the α-Ga (010) surface (thickness t = 11.6 Å) was studied in DFT-PBE, where its work function equals 4.36 eV. When Ga (Cmce) is measured, the work function is 4.1 eV.